Calculated properties

When BeV2O6 in I-42d is calculated with r2SCAN+rVV10, the formation energy per atom is -2.56 eV per atom. We ran r²SCAN on AgMoO2(AsO4) in P-1 and found that its formation energy per atom is -1.46 eV per atom. When NbW in Cmme is calculated with r²SCAN, the formation energy per atom is -0.03 eV per atom. When MoOBr4 in I4 is calculated with r2SCAN+D4, the formation energy per atom is -0.92 eV per atom. We ran r2SCAN+rVV10 on V2O5 in Pnma and found that its formation energy per atom is -2.48 eV per atom. As measured, V2O5 (Pmmn) has a formation enthalpy of -1550.2 kJ/mol (298 K). When AcAgBi2 in I4/mmm is calculated with r²SCAN, the formation energy per atom is -0.66 eV per atom. We ran r²SCAN on HfCuGeP in P4/nmm and found that its formation energy per atom is -0.66 eV per atom. When MgPt2Ga in Fm-3m is calculated with r²SCAN, the formation energy per atom is -0.75 eV per atom. We ran r2SCAN+rVV10 on BaHf2Se4 in C2/m and found that its formation energy per atom is -1.68 eV per atom. We ran r²SCAN on Ti2Mo in I4/mmm and found that its formation energy per atom is -0.04 eV per atom. We ran r²SCAN on Hf3C in P63/mmc and found that its formation energy per atom is -0.53 eV per atom. We ran r2SCAN+rVV10 on NaPb2SbTe4 in Cmmm and found that its formation energy per atom is -0.50 eV per atom. We ran r²SCAN on CsAlO2 in Fd-3m and found that its formation energy per atom is -2.76 eV per atom. When SrPbSb2 in P4/mmm is calculated with GGA-PBEsol, the formation energy per atom is -0.47 eV per atom. When Y2Zr3O9 in P-1 is calculated with r²SCAN, the formation energy per atom is -3.79 eV per atom. We ran r2SCAN+rVV10 on Li2ZnGeO4 in Pc and found that its formation energy per atom is -2.08 eV per atom.